Computed values

crystal; symmetry; theory; remark; E_f [eV per atom]
rhombohedral CoSnBr6; #148; DFT-HSE06; doubtful: it includes the strain energy of another functional's geometry; -0.77
cubic SrZn4Sn; #216; PET-OMAD-S (machine-learned potential); -; -0.10
monoclinic Au2CO3; #11; r2SCAN+D3(BJ); doubtful: it includes the strain energy of another functional's geometry; -0.51
trigonal TiTaGaC; #164; DFT (LDA); doubtful: it includes the strain energy of another functional's geometry; -0.74
tetragonal Hf4Ru5In; #123; DFT-r2SCAN; -; -0.74
tetragonal Cs2TlAlCl6; #123; PET-OMAD-S (machine-learned potential); -; -1.49
InAl5NAs5; Pmm2; r2SCAN+rVV10; doubtful: it includes the strain energy of another functional's geometry; -0.51
tetragonal TiNb2Si2; #127; TPSS; doubtful: it includes the strain energy of another functional's geometry; -0.82
Pb5SSe4; C2/m; DFT-r2SCAN; -; -0.68
Co2PtCu2Al3; Pmm2; DFT-PBEsol; -; -0.41
Ba4Zr3Se10; I4/mmm; DFT (LDA); doubtful: it includes the strain energy of another functional's geometry; -1.67
monoclinic Pd6Au5In; #10; DFT-PBEsol; -; -0.22